{"compound": "BaSrCa2Sn2", "space_group": "Pmn21", "method": "DFT (PBEsol)", "ΔE_mix vs. Pnma BaCaSn and Pnma SrCaSn [meV/atom]": 2.542}